Computed values

HSE06-D3(BJ)//r²SCAN+rVV10 with a ωB97M-V cluster correction predicts that the reaction O-Ti(OEt)3* + H2O → O-Ti(OH)(OEt)2* + EtOH (co-reactant's ligand exchange; following O-H* + Ti(OEt)4 → O-Ti(OEt)3* + EtOH; the grafted Ti is bonded to one O of the surface) on α-cristobalite SiO2(101) with 4.9 single silanols per nm² (1.63 nm² cell) (remark: r2SCAN+rVV10 missed its lab check on barriers) has an activation barrier (from the adsorbed state) of 0.45 eV, a transition-state energy (relative to the separated reactants) of -0.22 eV, a reverse barrier (from the adsorbed products) of 0.37 eV and an overall barrier (largest rise from any state to a later one, desorption included) of 1.00 eV.
rev-vdW-DF2//r²SCAN+rVV10 gives the etch step (*Ge)2(*GeH)Ge(SH) + H2O(g) + H2O(g) → (*Ge)2Ge(OH)(SH) + *GeH2 + H2O(g) (H2O breaking the Ge-Ge dimer bond, with a second H2O as the proton's relay) on (2×1)-reconstructed Ge(100) with SH/H-capped dimers (one of each per dimer), every SH on the same side of the row (starting bond lengths at the Ge site: S 2.26, Ge 2.45, Ge 2.46, Ge 2.50 Å, 1.28 nm² cell) (remark: r2SCAN+rVV10 missed its lab check on barriers) an activation barrier (from the adsorbed state) of 1.32 eV, a transition-state energy (relative to the separated reactants) of 0.39 eV, a reverse barrier (from the adsorbed products) of 0.65 eV and an overall barrier (largest rise from any state to a later one, desorption included) of 1.32 eV.